Simulation summary

PBE gives InGa$_2$AlAs$_4$ (Cm, No. 8) (uniaxially strained by +0.75% along [001]) an average electron effective mass of 0.05 m_0.
LDA predicts that SnSiO4 (P63mc) has an average electron effective mass of 0.50 m_0.
PBE predicts that Sr$_2$HfTiO$_6$ (P4/mmm, No. 123) (biaxially strained by +4.5% in the (110) plane) has an average electron effective mass of 0.75 m_0.
PBEsol gives anti-Ruddlesden–Popper Ba4As2O (I4/mmm) (+1.6% biaxial strain in the (100) plane) an average electron effective mass of 0.20 m_0.
PBE predicts that HfZrO$_4$ (Pc, No. 7) (remark: doubtful: differences from other cells or methods may come from unequal k-meshes, smearings or other settings) has an average electron effective mass of 1.93 m_0.
LDA+U predicts that TiSi2O6 (C2) (+1.5% biaxial strain in the (001) plane) (remark: doubtful) has an average electron effective mass of 3.42 m_0.
r2SCAN predicts that Pb$_2$TiHfO$_6$ (Pmm2, No. 25) (remark: doubtful) has an average electron effective mass of 1.26 m_0.
PBEsol gives Mg$_2$Cd$_3$Zn$_3$O$_8$ (P3m1, No. 156) (under uniaxial strain of +2.4% in the [0001] direction, other dimensions fixed) (remark: doubtful: the gap is so narrow that the bands may be inverted) an average electron effective mass of 0.11 m_0.